[r²SCAN] Ba12Rh2Ag5 (C2/m): field gradient Vzz (Rh) = 3.07 ×10²¹ V/m², field gradient's asymmetry (Rh) = 0.79
[r²SCAN] Ca₂CoNZn (#123): interband ε2 (3 eV) = 8.1, interband ε2 (5 eV) = 4.9
[r²SCAN] AgCu8Se6 (R-3): unscreened plasma energy of free electrons = 2.47 eV, least unscreened plasma energy over polarisations = 1.57 eV, lowest plasmon = 16.29 eV, sunlight absorbed by an opaque piece = 67 %, daylight through a 10 nm film = 62 %, width of hyperbolic range = 0.00 eV
[r²SCAN] N₂Sn₃Sr₉ (#164): mean Bader charge (Sr) = 1.27 e, mean Bader charge (Sn) = -2.35 e, mean Bader charge (N) = -2.00 e
[r²SCAN] AlCu₂Zn₄ (#65): volume = 13 Å³ per atom
[HSE] MgZnSe2 (Pnma): calculated least direct gap = 3.13 eV, calculated band gap with spin-orbit coupling = 3.07 eV
[r2SCAN + SOC] ordered MnHf₀.₅Ti₀.₅O₃ (#146): magnetic anisotropy constant = -0.18 MJ/m³, magnetic anisotropy energy = -0.065 meV per magnetic atom
[r²SCAN] MnPt3Zn2 (P4/mmm): resistivity times mean free path along worst axis = 21.1 ×10⁻¹⁶ Ω m²
[r²SCAN] Au₄Ca₃Ga₂In₂ (#164): unscreened plasma energy of free electrons = 4.82 eV, least unscreened plasma energy over polarisations = 4.50 eV, lowest plasmon = 11.44 eV, plasmonic quality −ε1/ε2 at 633 nm = 0.12, sunlight absorbed by an opaque piece = 38 %, daylight through a 10 nm film = 25 %
[r2SCAN+rVV10] Dy₃NpRb₃S₈ (#166) (remark: 4f levels left out): calculated least direct gap = 1.61 eV
[r²SCAN] MgPd₄Pt (#65): interband ε2 (0.5 eV) = 107, interband ε2 (0.75 eV) = 68, interband ε2 (1 eV) = 54, interband ε2 (1.25 eV) = 44, interband ε2 (1.5 eV) = 32, interband ε2 (2 eV) = 19
[r²SCAN] AsNb₂Ta (#82): interband ε2 (0.5 eV) = 88, interband ε2 (0.75 eV) = 66, interband ε2 (1 eV) = 52, interband ε2 (1.25 eV) = 38, interband ε2 (1.5 eV) = 35, interband ε2 (2 eV) = 25
[r²SCAN] CoMn₄N₂Zn (#187): largest spin moment within a sphere = 3.02 μB
[r²SCAN] Ag₆La₂Zn₃ (#189): electrons per atom (filled shells, La 5d) = 2.5, band centre from the Fermi level (filled shells, La 5d) = -1.99 eV, electrons per atom (filled shells, La 4f) = 0.1, band centre from the Fermi level (filled shells, La 4f) = -1.75 eV, electrons per atom (filled shells, Ag 4d) = 9.8, band centre from the Fermi level (filled shells, Ag 4d) = -4.97 eV
[r2SCAN+rVV10 shifted to the HSE06 gap] AgC₁₂N₂H₈Cl (#5): refractive index at 589 nm (at 44° from c) = 1.64, refractive index at 589 nm (along b) = 2.10, refractive index at 589 nm (at 25° from a) = 2.34
[r2SCAN + SOC] Br₈Ga₃K (#12): valence spin splitting = 0.00 meV, valence spin splitting coefficient α = 0.00 eV Å, conduction spin splitting = 0.00 meV, conduction spin splitting coefficient α = 0.00 eV Å
[r²SCAN] Ga₃Ti₂V₂ (#65): absorption of a small sphere in water (400 to 700 nm) = 14 μm²/μm³, absorption of a small sphere in water (700 to 1350 nm) = 5.0 μm²/μm³
[r²SCAN] B₄Co₁₁Lu₃ (#191): formation energy = -0.3 eV per atom
[r²SCAN] Mn4FeCo3 (Immm): elastic constant (C11) = 218 GPa, elastic constant (C12) = 112 GPa, elastic constant (C13) = 117 GPa, elastic constant (C22) = 292 GPa, elastic constant (C23) = 47.1 GPa, elastic constant (C33) = 293 GPa
[r²SCAN] Na3Cd2AuO6 (C2/m): mean Bader charge (Na) = 0.87 e, mean Bader charge (Cd) = 1.24 e, mean Bader charge (Au) = 1.62 e, mean Bader charge (O) = -1.12 e
[r2SCAN + SOC] CoGa₄Ir₅ (#123): orbital moments (spins along c, Co) = 0.030 μB, orbital moments (spins along a, Co) = 0.067 μB
[r²SCAN] CuNaSe (#129): field gradient Vzz (Na) = 0.037 ×10²¹ V/m², field gradient's asymmetry (Na) = 0.00, quadrupole coupling size (Na) = 0.093 MHz, highest NQR line (Na) = 0.046 MHz, field gradient Vzz (Cu) = -0.36 ×10²¹ V/m², field gradient's asymmetry (Cu) = 0.00
[r2SCAN+rVV10] beta-Bi₂Rh: states at Fermi level with spin-orbit coupling = 0.20 per eV per atom
[r²SCAN] Al₄La₂Pd₃Si (#115): width of hyperbolic range = 0.00 eV, mean interband ε2 from 800 to 2500 nm = 38
[r²SCAN] CaCu4Zn4 (I4/m): colour CIELAB (L*) = 89, colour CIELAB (a*) = -1, colour CIELAB (b*) = 15, colour CIELAB (C*) = 15
[r2SCAN+rVV10] Br₆CsMgTl (#149): nearest neighbours (Mg–Br) = 2.67 Å, nearest neighbours (Tl–Br) = 2.76 Å, nearest neighbours (Cs–Br) = 3.57 Å
[HSE] CeCu₂O₁₀RuSr₂Y (#107): calculated least direct gap = 1.25 eV
[r²SCAN] Ca₃IrZn₂ (#62): volume = 26 Å³ per atom
[r²SCAN] GePt₂SbSr (#11): width of hyperbolic range = 0.00 eV, mean interband ε2 from 800 to 2500 nm = 33
[r²SCAN] Ge₂In₂La₅ (#64): states at the Fermi level = 0.87 per eV per atom
[r2SCAN+U shifted to the HSE06 gap] CoVO4 (Cmcm): refractive index at 589 nm (along a) = 2.37, refractive index at 589 nm (along b) = 2.49, refractive index at 589 nm (along c) = 2.46
[r²SCAN] Mn8Co2C (Pmmm): electrons per atom (filled shells, Mn 3d) = 5.6, band centre from the Fermi level (filled shells, Mn 3d) = -3.21 eV, electrons per atom (filled shells, Co 3d) = 7.8, band centre from the Fermi level (filled shells, Co 3d) = -2.36 eV, electrons per atom (filled shells, C 2p) = 3.6, band centre from the Fermi level (filled shells, C 2p) = -4.63 eV